First-principles data

Task: estimate the r2SCAN meta-GGA result for spinel Yb$_{2}$FeS$_{4}$.
Answer: magnetisation μ$_{0M}$ 0.44 T and P(E$_{F}$) -100 %

Q: What does r2SCAN+rVV10 give for LaGaTe$_{2}$ (lanthanum gallium telluride) [R$\bar{3}$m, rhombohedral]?
A: The shear modulus G is 20.3 GPa, the Young's modulus (Y) is 50.4 GPa, the Poisson coefficient is 0.24, the theoretical density is 5.68 g cm⁻³, the B is 32.2 GPa and the universal elastic anisotropy (A$_{U}$) is 1.9.

Task: estimate the r2SCAN meta-GGA result for Ti$_{8}$C$_{4}$Bi [C2/m, monoclinic].
Answer: optical reflectivity R at 450 nm 43 %, optical reflectivity R at 550 nm 41 %, optical reflectivity R at 633 nm 47 % and optical reflectivity R at 650 nm 47 %

Task: estimate the r2SCAN+U result for LaFe$_{2}$AmO$_{6}$ (lanthanum iron americium oxide) [Pmn2$_{1}$, orthorhombic].
Answer: local magnetic moment on Am 5.43 μB

Task: estimate the r2SCAN meta-GGA result for EuSi6 [Cmcm].
Answer: density of states at the Fermi level 0.30 per eV per atom

Task: estimate the r2SCAN+U result for GeVO(PO$_{4}$) [P$\bar{1}$, triclinic].
Answer: mean Bader effective charge Q$_{B}$ of Ge 1.38 e, mean Bader effective charge Q$_{B}$ of V 2.03 e, mean Bader effective charge Q$_{B}$ of P 3.89 e and mean Bader effective charge Q$_{B}$ of O -1.46 e

Q: What does r2SCAN meta-GGA give for K$_{2}$RuO$_{4}$ (potassium ruthenium oxide) [Pnma, orthorhombic]?
A: The magnetic moment is 0.00 μB per atom.

Task: estimate the r2SCAN meta-GGA result for Ag$_{2}$BiSbSe$_{4}$ [Imma, orthorhombic].
Answer: magnitude of C$_{Q}$(Sb) 12.4 MHz and highest pure quadrupole resonance frequency of antimony 3.66 MHz

Q: What does r2SCAN meta-GGA give for Ca$_{4}$N$_{2}$ClF [R$\bar{3}$m, rhombohedral]?
A: The mean Bader effective charge Q$_{B}$ of Ca is 1.45 e, the mean Bader effective charge Q$_{B}$ of N is -2.02 e, the mean Bader effective charge Q$_{B}$ of Cl is -0.86 e and the mean Bader effective charge Q$_{B}$ of F is -0.91 e.

Q: What does r2SCAN meta-GGA give for CeNbN3 [P21/m]?
A: The mean Bader effective charge Q$_{B}$ of Ce is 2.15 e, the mean Bader effective charge Q$_{B}$ of Nb is 2.37 e and the mean Bader effective charge Q$_{B}$ of N is -1.51 e.

Task: estimate the r2SCAN meta-GGA result for Zr$_{4}$CNS$_{2}$ [P$\bar{3}$m1, trigonal].
Answer: plasma energy 4.17 eV, RMS Fermi velocity 5.27 ×10⁵ m/s, ρ$_{0}$ × λ 16.1 ×10⁻¹⁶ Ω m², smallest intraband plasma frequency 2.89 eV, maximum Drude plasma frequency 4.68 eV and resistivity × MFP along the best axis 13.0 ×10⁻¹⁶ Ω m²

Task: estimate the r2SCAN meta-GGA result for intermetallic CoRuGa$_{2}$ [P4/mmm, tetragonal].
Answer: plasma energy 4.61 eV, RMS Fermi velocity 6.03 ×10⁵ m/s, ρ$_{0}$ × λ 14.3 ×10⁻¹⁶ Ω m², smallest intraband plasma frequency 4.50 eV, maximum Drude plasma frequency 4.82 eV and resistivity × MFP along the best axis 12.7 ×10⁻¹⁶ Ω m²

Q: What does r2SCAN meta-GGA give for intermetallic Mg$_{6}$ZnIn$_{2}$ [P$\bar{6}$2m, hexagonal]?
A: The magnitude of C$_{Q}$(In) is 237 MHz and the highest pure quadrupole resonance frequency of indium is 39.4 MHz.

Q: What does r2SCAN meta-GGA give for BaCu$_{3}$O$_{4}$ (barium copper oxide) [Cmmm, orthorhombic]?
A: The bulk modulus is 88 GPa.

Q: What does r2SCAN meta-GGA give for EuPt2Si2 [I4/mmm]?
A: The ρλ along the worst axis is 24.0 ×10⁻¹⁶ Ω m².

Q: What does r2SCAN meta-GGA give for Ti3Mn2Ga3 [P-62m]?
A: The optical reflectivity R at 450 nm is 50 %, the optical reflectivity R at 550 nm is 53 %, the optical reflectivity R at 633 nm is 58 % and the optical reflectivity R at 650 nm is 59 %.